Calculations on F adatom layer on CoSi2(110) terminated by both Co and Si atoms (surface cell area 1.21 nm²) with r2SCAN+rVV10//rev-vdW-DF2 (remark: not checked against measurements; the surface itself rearranges; may be far too high, as forms that rebuild the surface were set aside) yield an E_form per adsorbate (mean, 14.8 nm⁻², F2(g) reference) of -3.95 eV, an E_form per adsorbate (mean, 16.5 nm⁻², F2(g) reference) of -3.83 eV and an E_form per adsorbate (mean, 17.3 nm⁻², F2(g) reference) of -3.71 eV.